Simulation summary

According to ωB97X-D3(BJ), the transition state for conversion of RhF₆ and H₂O₂ into Rh(OOH)F₅ and HF by homogeneous vapor-phase protonolysis (quartet path) has a Rh-F distance (breaking bond) of 2.99 Å, a Rh-F Mayer bond order (breaking bond) of 0.07, a H-O distance (breaking bond) of 1.86 Å, a H-O Mayer bond order (breaking bond) of 0.06, a Rh-O distance (forming bond) of 2.58 Å and a Rh-O Mayer bond order (forming bond) of 0.14.